Calculated properties

Q: What does SevenNet-0 (machine-learned potential) give for AuBiCsRb [Ama2, #40]?
A: The lowest zone-center optical phonon frequency (negative if imaginary) is 24.67 cm-1.

Task: estimate the rVV10 result for Bi4Se3 [R-3m, #166].
Answer: lowest zone-center optical phonon frequency (negative if imaginary) 15.68 cm-1

Task: estimate the rVV10 result for HfS3Se5V3 [P3m1, #156] (on the lattice of HfSn3S3Se5).
Answer: lowest zone-center optical phonon frequency (negative if imaginary) -148.3 cm-1

Q: What does MACE-MPA-0+D3(BJ) (machine-learned potential) give for ordered In0.4Al0.6As [I-4m2, #119] (at 1 GPa)?
A: The lowest zone-center optical phonon frequency (negative if imaginary) is 48.52 cm-1.